Si4O5N2/Si(001), Si dangling bond (backed by three Si, a model of the Pb1 centre) with added CH3 near the interface, Si side of interface 2, d = 1.1 Å by r2SCAN (remark: one site in one model; shallow levels aren't counted; a lower structure may be missing; its depth differs with its charge) => stable defect charge state q from VBM to CBM of Si 0.00 e
diamond cubic Si [Fd-3m], Au on Si's site next to Se on Si's site, charge +2, spin 1/2, about Cs symmetry, nucleus: Se with 3 Si at 2.43 Å and 1 Au at 2.71 Å, part of the defect, 4.18 Å from the atom with the most spin by DD-PBE0 on HSE06 geometries (remark: the isotropic part lacks core polarization) => A_iso(⁷⁷Se) -11.8 MHz, ⁷⁷Se anisotropic HFCC A_dip (A∥ = A_iso + 2A_dip) 3.18 MHz
gaseous MeCp, name: methylcyclopentadienyl radical by G0W0@ωB97X-D3(BJ)//ωB97X-D3(BJ) (remark: not checked against measurements) => binding energy of occupied level 19, counted from the highest, with levels of like energy grouped 26.7 eV
the reaction Rh(MeCp)(chd)(g) + 11/2 O3(g) → Rh(s) + C6H6(g) + 6 CO2(g) + 9/2 H2O(g), chd: 1,3-cyclohexadiene by CCSD(T) with measured sublimation enthalpies => reaction enthalpy at 298 K -45.37 eV
CoSi2 [Fm-3m], dissolved Re, rich limits set by the pure elements or spontaneous vacancies, ignoring other compounds by RPBE on r2SCAN geometries (remark: not checked against measurements) => Q_int (equilibrium, Co-rich, from the most stable site) 3.19 eV, Q_int (equilibrium, Si-rich, from the most stable site) 2.79 eV
hafnium oxide [Pca2_1, No. 29], (Ti(Hf) + Si(Hf)) complex, charge +1, spin 1/2, about C1 symmetry, nucleus: O with 3 Hf at 2.00 to 2.23 Å, 2.79 Å from the atom with the most spin by PBEsol on HSE06 geometries (remark: a lower, rearranged state exists; the electron may be partly the host's own) => ¹⁷O Fermi contact term -4.84 MHz, ¹⁷O dipolar hyperfine coupling T (A∥ = a_iso + 2T) -8.74 MHz, ¹⁷O quadrupole coupling constant 1.66 MHz, net spin within the atom's Voronoi cell 0.054 electrons
In-Ga-Zn oxide (amorphous, 10:1:1 metal atomic ratio), O atom (bonded to 4 In; 3.46 Å from the defect) at interstitial H (charge -1; as H on metal; nearest metals Zn at 1.8 Å, In at 1.9 Å, In at 2.9 Å, In at 3.3 Å and In at 3.4 Å) by r2SCAN (remark: not checked against measurements; a learned potential made the glass; the structure isn't a minimum in HSE06; usually not the lowest form at this charge; without the cell's charged background, about 0.2 eV higher per unit of positive charge; with the core hole its sign may differ) => O 1s XPS binding energy shift (initial-state approximation) referenced to the mean of all O sites in the defect-free film -0.55 eV, O 1s binding energy shift without final-state effects, relative to the same atom in the absence of the defect -0.07 eV
surface step SiI2OC(CH3)(CHC(CH3)(O))* → acac* + SiI2* on the Sc/Si-terminated ScSi(010) surface (axes c < a < b), acac: acetylacetonate by RPBE//rev-vdW-DF2 (remark: only an estimate, as no saddle converged; a reactant or product has no intact minimum; further bonds break past the saddle) => activation energy from the adsorbed reactant 0.26 eV
surface reaction CH2CHCH(CH2)O_ads → CH2CHCHCH2_ads + O_ads on single-crystal Ir(100) by optB88-vdW//rev-vdW-DF2 (remark: the same calculation in rev-vdW-DF2 missed its lab check) => activation energy from the adsorbed reactant 0.64 eV
glassy As2Se3, reaction As-As + HCl → As-Cl + H-As of one molecule with one As-As bond, at one 2.53 Å bond picked for a low product, with the attacked As bonded to 2 Se and 1 As, and the leaving As to 1 Se and 2 As at angles of 85° and 95° to the bond, at the transition state by r2SCAN+rVV10 (remark: a learned potential made the glass) => imaginary-mode wavenumber with the rest of the host held rigid 897 cm-1, distance between the attacked and leaving As atoms 3.03 Å, separation between the As under attack and the incoming molecule's Cl 2.78 Å, internuclear distance r from the transferred H to the Cl of the attacking molecule 1.70 Å, internuclear distance r from the migrating H to the leaving-group As 1.83 Å
clean GaN(10-10), ordered monolayer of the carboxylic acid C19H38O2 (R-COOH → RCOO* + H*, R = octadecyl, H* on a surface anion), molecular coverage 4.06 nm⁻², 2 per periodic cell by rev-vdW-DF2 (remark: this kind of calculation missed its lab check; such tilts were far too large) => average inclination of the tails to the substrate normal 44 °
diamond (carbon), Ni(C), charge -1, spin 3/2, about Td symmetry, nucleus: C with 4 C at 1.54 to 1.55 Å, 2.95 Å from the atom with the most spin, mean of 12 alike by r2SCAN on HSE06 geometries (remark: in a test radical the isotropic part was over 25% off the all-electron value) => A_iso(¹³C) 2.84 MHz, b(¹³C) (where A∥ = a + 2b) 0.41 MHz
monoclinic zirconia [P2_1/c, No. 14], (N(O) + N(O)) complex, ground-state configuration in each charge state by HSE06 (remark: not checked against measurements) => ΔV_rel (q = +3, EF = EV) 5.4 Å3, relaxation volume in charge state +3 with the Fermi level at the conduction band minimum 3.7 Å3
non-crystalline InGaZnO4, O atom (bonded to 2 In and 2 Zn; 3.22 Å from the defect) at an O vacancy holding two H (charge 0; as one H on metal and a hydroxyl; the missing O was bonded to 3 In; nearest metals In at 2.0 Å, In at 2.2 Å, In at 2.3 Å, Zn at 3.0 Å and In at 3.2 Å) by r2SCAN (remark: such values missed their lab check; a learned potential made the glass; includes a lasting rearrangement of the glass; the sign means little, as η is near 1) => ¹⁷O quadrupolar coupling constant C_Q -1.87 MHz, EFG asymmetry parameter η 1
BAs (F-43m) with Ge replacing 1.56% of the B atoms (5.7×10²⁰ cm⁻³), regularly spaced neutral dopants, constrained to the pristine r2SCAN cell, no SO coupling by r2SCAN (remark: the same calculation in HSE06 missed its lab check) => Fermi level relative to the valence band maximum 1.490 eV, m*_opt (electrons) 0.334 m₀, unscreened free-carrier plasma energy 1.53 eV
AlOs [Pm-3m, No. 221], rhenium diffusing by the vacancy mechanism, Al sublattice, paired with V_Al, rich limits at the elemental references or the onset of spontaneous vacancy formation, other compounds not considered by r2SCAN (remark: this method missed its lab check; diffusion in real samples may be far faster) => activation energy of diffusion with equilibrium vacancies, Os-rich 7.58 eV, activation energy of diffusion with equilibrium vacancies, Al-rich 8.46 eV
reaction Rh(Cp)* → Rh(cyclo[CCHCHCHCH])* + H* on Si-terminated MnP-type RhSi(011) (axes b < a < c) precovered with 15.2 Si per nm², supercell area of 1.58 nm² by harmonic transition-state theory on RPBE//rev-vdW-DF2 (remark: the surface itself rearranges) => log10 of the rate constant of the forward reaction in s⁻¹ at 200 °C -4.5, log10 of the rate constant of the forward reaction in s⁻¹ at 300 °C -1.5, log10 of the rate constant of the forward reaction in s⁻¹ at 400 °C 0.6
clean Ru(10-10) surface after uptake of 6.5 H atoms/nm², reaction H(g) → H(surface), 0.92 nm² supercell by r2SCAN+rVV10 (remark: this method missed its lab check; its electronic state is in doubt; r2SCAN+rVV10's magnetism here may be an artefact) => mean differential reaction energy over the range from zero to this coverage -2.98 eV
aluminum [Fm-3m, No. 225], cadmium diffusing by the vacancy mechanism, replacing aluminum, with an aluminum-site vacancy as its partner by RPBE on r2SCAN geometries (remark: not checked against measurements) => 3D migration barrier 0.62 eV, highest saddle-point energy for solute jumps, relative to the most stable solute–vacancy pair 0.28 eV, Eb(solute–vacancy), with Eb > 0 for attraction 0.14 eV
the reaction CH3C(CH)CH* → CH3C(C)CH* + H* on Al/Cu-terminated θ-CuAl2(101) by r2SCAN+rVV10//rev-vdW-DF2 (remark: the same calculation in rev-vdW-DF2 missed its lab check; the surface itself rearranges) => activation energy from the adsorbed reactant 1.18 eV
clean Pt(111) single-crystal surface, ordered monolayer of the phosphonic acid C12H27O3P (R-PO(OH)2 → RPO3* + H2, R = dodecyl), molecular coverage 5 nm⁻², 1 per periodic cell by optB88-vdW on rev-vdW-DF2 geometries (remark: not checked against measurements; noisy by about 0.05 eV) => bare-surface work function Φ0 5.99 eV
gas-phase oxidative addition Ir(C2H4)Cp + N2H4 → Ir(C2H4)(NH2)2Cp by PW6B95-D3(BJ)//ωB97X-D3(BJ) (remark: the same calculation in ωB97M-V missed its lab check on transition metals' reaction enthalpies) => ΔHr(T = 298 K) -152.1 kJ/mol
amorphous In-Ga oxide (In:Ga = 1:5), Ga atom (neighbours O at 1.84, 1.87, 1.87, 1.87 and 2.25 Å; nearest metal Ga at 2.90 Å; 5.66 Å from the defect) at an O vacancy holding one H (charge 0; as H on metal; the missing O was bonded to 4 Ga; nearest metals Ga at 1.9 Å, Ga at 2.1 Å, Ga at 2.5 Å, Ga at 2.5 Å and Ga at 2.6 Å) by LAK on r2SCAN geometries (remark: not checked against measurements; a learned potential made the glass; it may ionize in a larger cell; the isotropic part lacks core polarization; this form is never the stable one in HSE06) => A_iso(⁶⁹Ga) 118 MHz, ⁶⁹Ga hyperfine tensor eigenvalue closest to zero 114 MHz, ⁶⁹Ga hyperfine coupling Ayy (intermediate-magnitude principal value) 114 MHz, largest-magnitude principal component of the gallium-69 hyperfine interaction 125 MHz
clean Re(0001) single-crystal surface, ordered monolayer of the phosphonic acid C8H19O3P (R-PO(OH)2 → RPO3H* + ½ H2, R = octyl) by optB88-vdW on rev-vdW-DF2 geometries (remark: not checked against measurements; a small difference, which magnifies errors) => differential reaction energy per molecule from 3.81 to 4.36 molecules/nm² (negative = favorable) -3.5 eV, differential reaction energy per molecule from 4.36 to 5.08 molecules/nm² (negative = favorable) -3.4 eV
In-Ga-Zn oxide (amorphous, 1:4:1 metal atomic ratio), O atom (bonded to 3 Ga; to 4 Ga without the defect; 3.64 Å from the defect) at an O vacancy (charge +2; the missing O was bonded to 2 Ga and 1 Zn; nearest metals Ga at 1.6 Å, Ga at 2.4 Å, Zn at 2.7 Å, Ga at 3.0 Å and Ga at 3.5 Å) by HSE06 on r2SCAN geometries (remark: such values missed their lab check; a learned potential made the glass; includes a lasting rearrangement of the glass) => ¹⁷O quadrupolar coupling constant C_Q 6.25 MHz
In-Ga-Zn oxide (amorphous, 2:1:3 metal atomic ratio), Zn atom (bonded to 4 O; 2.55 Å from the defect) (the lower in coupling of 2 such) at interstitial H (charge -1; as a hydroxyl; nearest metals Zn at 2.6 Å, Zn at 2.6 Å, In at 2.6 Å, In at 2.8 Å and In at 2.8 Å) by HSE06 on r2SCAN geometries (remark: such values missed their lab check; a learned potential made the glass; it may ionize in a larger cell; metals trap two of the electrons, and in HSE06 such forms are almost never as stable as charge +1; includes a lasting rearrangement of the glass; the sign means little, as η is near 1) => ⁶⁷Zn NQCC (C_Q) -13.9 MHz
gaseous VPhCl3, name: trichloro(phenyl)vanadium by ωB97M-V//ωB97X-D3(BJ) => V 3d character of the added electron's orbital in the geometry-optimised anion 77 %, Cl 3p character of the added electron's orbital in the geometry-optimised anion 15 %, C 2p character of the added electron's orbital in the geometry-optimised anion 6 %, rms radius of the added electron's orbital at the anion equilibrium geometry 1.5 Å
PZT 50/50 [R3m, No. 160], Pt(Zr), μi = μi(pure element) for every species by r2SCAN with HSE06 band edges (remark: not checked against measurements) => defect formation enthalpy with the Fermi energy at midgap 9.35 eV, most stable charge state with the Fermi level at midgap 0.00 e
Al3Ir [P6_3/mmc, No. 194], (0001) cleavage, Na3As-type, cut at an interlayer spacing of 1.24 Å, symmetric Al termination by r2SCAN (remark: r2SCAN probably overstates the clean faces' magnetism) => maximum local magnetic moment at a rigid opening of 1.4 Å 0.07 μ_B, maximum local magnetic moment at a rigid opening of 1.9 Å 0.13 μ_B, maximum local magnetic moment at a rigid opening of 2.6 Å 0.16 μ_B, maximum local magnetic moment at a rigid opening of 3.6 Å 0.16 μ_B, largest site magnetic moment with the two halves moved rigidly far apart 0.16 μ_B
Al_In near the a-HfO2/a-In3GaZn2O8 interface, 6-coordinated site (all O) in amorphous In3GaZn2O8, 0.6 Å away from interface 2 by r2SCAN (remark: one site in one model; shallow levels aren't counted) => thermodynamically stable charge state for all Fermi levels in the gap of amorphous In3GaZn2O8 0.00 e
gallium zinc oxide (amorphous, 5 Ga per 1 Zn), O atom (of a hydroxyl; neighbours Ga at 1.96 Å (which has 5 O), Ga at 1.97 Å (5 O); H at 1.005 Å; 1.01 Å from the defect) at interstitial H (charge +1; as a hydroxyl; nearest metals Ga at 2.3 Å, Ga at 2.4 Å, Ga at 2.5 Å, Ga at 2.6 Å and Ga at 3.4 Å), convolved with a 1 eV broadening function, energies calibrated on the observed peak of ZnO by r2SCAN with a full core hole (remark: such values missed their lab check; a learned potential made the glass; includes a lasting rearrangement of the glass) => O K-edge NEXAFS peak position (5th of 5) 546.1 eV
Al3Ru2 [I4/mmm, No. 139], B(i) diffusion by r2SCAN (remark: not checked against measurements) => migration barrier for 3D diffusion without ZPE correction 2.22 eV, 3D migration energy barrier Em with zero-point correction 2.20 eV